Simulation summary

Mg3Se4Zn (I-42m) by AM05 => atomic volume 26 Å^3/atom
La2ZnSi (P21/m), neutral C interstitial, 32-atom cell, from the pure elements by HSE06 (remark: doubtful: it includes the strain energy of another functional's geometry) => defect formation energy 0.7 eV
Ag3Al2Ga (Pmmn), neutral missing Al atom (VAl), 24-atom supercell, elemental reference states by r2SCAN (remark: doubtful) => defect formation energy 0.6 eV
Cd3HgTe6Zn2 (Pm), neutral missing Te atom (VTe) (next to 2 Cd, 1 Hg and 1 Zn), 24-atom supercell, elemental reference states by mBEEF (remark: doubtful: it includes the strain energy of another functional's geometry) => defect formation energy 2.0 eV
Bi3Te2S (P-3m1), Ru substituting for Bi (next to 3 S), 1 in 18 by r2SCAN (remark: doubtful: it includes the strain energy of another functional's geometry) => ΔE_sub 0.9 eV
C3Mo2Ta2 (P-1), neutral missing Mo atom (VMo), 28 atoms per supercell by PBEsol+DMFT => largest persistent d-electron local moment in the paramagnet 0.135 μ_B, maximum short-time (τ = 0) d-shell moment 1.746 μ_B
Zr5Pb3 (P63/mcm), Hf substituting for Zr (8-fold site), 10% Hf by WC => density of electronic states g(E) within roughly 0.4 eV on either side of the Fermi level 0.734 states/eV per atom
Hf2SnSe6 (C2/m) by r²SCAN+D3(BJ) => lattice parameter a 14.05 angstrom, lattice parameter b 3.771 angstrom, c lattice constant 9.130 angstrom
CGe2La2Mn2 (C2/m), (010) surface plane, film 6.1 angstroms in thickness by HSE06 => density of electronic states g(E) within roughly 0.2 eV on either side of the Fermi level 0.278 states/eV per atom, near-E_F spin polarization 49.70 %, maximum local spin moment 3.268 μ_B
Al5CuY3 (P-62m), (10-10) surface plane, film 6.0 angstroms in thickness by r2SCAN => E_vac − E_F 3.4 eV
H4HfS4Zr (C2/m) by r²SCAN+D3(BJ) => B_0 19 GPa
CoNi6Sb (P4/mmm), neutral missing Ni atom (VNi) (next to 8 Ni and 4 Sb), 32-atom supercell, elemental reference states by PET-OMat-S (machine-learned potential) => defect formation energy 0.3 eV